Computed values

* reduced-density amorphous InGaZnO4 (ρ = 5.53 g cm⁻³), In atom (bonded to 6 O at 2.16 to 2.32 Å), pristine, quenched model 2: HSE06 on r2SCAN geometries (remark: such values missed their lab check, which had only other elements; a learned potential made the glass) ¹¹⁵In C_Q 126 MHz
* amorphous In-Ga-Zn oxide (In:Ga:Zn = 10:1:1), In atom (bonded to 5 O; to 6 O without the defect; 2.32 Å from the defect) at an O vacancy holding one H (charge +1; as H on metal; the missing O was bonded to 4 In; nearest metals In at 2.2 Å, In at 2.2 Å, In at 2.3 Å, In at 2.3 Å and In at 3.4 Å): HSE06 on r2SCAN geometries (remark: such values missed their lab check, which had only other elements; a learned potential made the glass) ¹¹⁵In C_Q 284 MHz
* amorphous oxide with a metal composition of In:Ga:Zn = 2:1:1, In atom (bonded to 6 O at 2.11 to 2.44 Å) (the higher in coupling of 2 such), pristine, quenched model 4: HSE06 on r2SCAN geometries (remark: such values missed their lab check, which had only other elements; a learned potential made the glass) ¹¹⁵In C_Q 57 MHz
* amorphous In2O3, In atom (bonded to 4 O; 2.81 Å from the defect) at interstitial H (charge +1; as a hydroxyl; nearest metals In at 2.6 Å, In at 2.6 Å, In at 2.8 Å, In at 2.8 Å and In at 3.5 Å): LAK on r2SCAN geometries (remark: such values missed their lab check, which had only other elements; a learned potential made the glass) ¹¹⁵In C_Q 185 MHz
* amorphous In-Ga-Zn oxide (In:Ga:Zn = 5:1:3), In atom (bonded to 6 O at 2.13 to 2.34 Å) (the higher in coupling of 2 such), defect-free, quenched sample 2: r2SCAN meta-GGA (remark: such values missed their lab check, which had only other elements; a learned potential made the glass) ¹¹⁵In C_Q 146 MHz, quadrupole asymmetry parameter η 0.73
* amorphous In-Ga-Zn oxide (In:Ga:Zn = 4:1:1), In atom (bonded to 6 O; 3.94 Å from the defect) at interstitial H (charge -1; as H on metal; nearest metals Zn at 1.6 Å, In at 1.8 Å, In at 3.0 Å, Ga at 3.2 Å and In at 3.2 Å): HSE06 on r2SCAN geometries (remark: such values missed their lab check, which had only other elements; a learned potential made the glass; usually not the lowest form at this charge) ¹¹⁵In C_Q 358 MHz
* amorphous In-Zn oxide (In:Zn = 2:1), In atom (bonded to 5 O at 2.05 to 2.20 Å), defect-free, quenched sample 1: LAK on r2SCAN geometries (remark: such values missed their lab check, which had only other elements; a learned potential made the glass) ¹¹⁵In C_Q -211 MHz
* amorphous oxide with a metal composition of In:Ga:Zn = 3:1:2, In atom (bonded to 5 O at 2.06 to 2.24 Å), pristine, quenched model 3: HSE06 on r2SCAN geometries (remark: such values missed their lab check, which had only other elements; a learned potential made the glass) ¹¹⁵In C_Q 282 MHz
* amorphous In-Ga mixed oxide with a molar In-to-Ga ratio of 3:1, In atom (bonded to 6 O; 2.95 Å from the defect) at an O vacancy holding two H (charge +2; as one H on metal and a hydroxyl; the missing O was bonded to 1 In and 2 Ga; nearest metals Ga at 1.7 Å, Ga at 2.2 Å, In at 2.4 Å, In at 3.2 Å and Ga at 3.4 Å): r2SCAN meta-GGA (remark: such values missed their lab check, which had only other elements; a learned potential made the glass; includes a lasting rearrangement of the glass) ¹¹⁵In C_Q -278 MHz, quadrupole asymmetry parameter η 0.08
* amorphous oxide with a metal composition of In:Ga:Zn = 1:1:2, In atom (bonded to 6 O; to 5 O without the defect; 2.60 Å from the defect) at an O vacancy holding one H (charge +1; as H on metal; the missing O was bonded to 2 In and 2 Zn; nearest metals In at 1.9 Å, Zn at 2.5 Å, In at 2.6 Å, Zn at 3.0 Å and Zn at 3.4 Å): r2SCAN meta-GGA (remark: such values missed their lab check, which had only other elements; a learned potential made the glass) ¹¹⁵In C_Q -225 MHz, quadrupole asymmetry parameter η 0.28
* amorphous In-Zn mixed oxide with a molar In-to-Zn ratio of 1:3, In atom (bonded to 5 O; 3.84 Å from the defect) at an O vacancy (charge 0; the missing O was bonded to 2 In and 2 Zn; nearest metals In at 1.7 Å, Zn at 2.3 Å, In at 2.5 Å, Zn at 2.6 Å and Zn at 3.1 Å): HSE06 on r2SCAN geometries (remark: such values missed their lab check, which had only other elements; a learned potential made the glass; it may ionize in a larger cell; includes a lasting rearrangement of the glass) ¹¹⁵In C_Q 243 MHz
* amorphous oxide with a metal composition of In:Ga:Zn = 3:1:1, In atom (bonded to 6 O; 2.58 Å from the defect) at interstitial H (charge +1; as a hydroxyl; nearest metals Zn at 2.4 Å, In at 2.6 Å, Ga at 2.7 Å, In at 3.1 Å and In at 3.1 Å): LAK on r2SCAN geometries (remark: such values missed their lab check, which had only other elements; a learned potential made the glass) ¹¹⁵In C_Q 130 MHz
* amorphous In-Zn mixed oxide with a molar In-to-Zn ratio of 1:1, In atom (bonded to 5 O; to 4 O without the defect; 3.06 Å from the defect) at an O vacancy holding two H (charge +2; as one H on metal and a hydroxyl; the missing O was bonded to 4 In; nearest metals In at 1.9 Å, In at 2.2 Å, In at 2.3 Å, In at 2.3 Å and Zn at 3.5 Å): r2SCAN meta-GGA (remark: such values missed their lab check, which had only other elements; a learned potential made the glass) ¹¹⁵In C_Q 247 MHz, quadrupole asymmetry parameter η 0.56
* amorphous In-Ga oxide (In:Ga = 1:1), In atom (bonded to 6 O at 2.10 to 2.36 Å), defect-free, quenched sample 4: LAK on r2SCAN geometries (remark: such values missed their lab check, which had only other elements; a learned potential made the glass) ¹¹⁵In C_Q -178 MHz
* amorphous In-Ga-Zn oxide (In:Ga:Zn = 2:2:1), In atom (bonded to 6 O at 2.07 to 2.31 Å), defect-free, quenched sample 2: r2SCAN meta-GGA (remark: such values missed their lab check, which had only other elements; a learned potential made the glass) ¹¹⁵In C_Q 151 MHz, quadrupole asymmetry parameter η 0.88